{"formula": "NaCl-type CsCl", "xc": "RPBE", "computed widest gap near the Fermi level [eV]": 5.246, "computed gap between filled and empty levels [eV]": 5.246, "observed": "CsCl (CsCl type, Pm-3m): band gap = 8.3 eV (mostly low-temperature values)"}
{"formula": "rhombohedral AlInGa2O6", "sg": "#146", "case": "Hg_Al center, 1-in-4 replacement", "xc": "DFT-PBE", "computed widest gap near the Fermi level [eV]": 1.629, "computed gap between filled and empty levels [eV]": 0.000}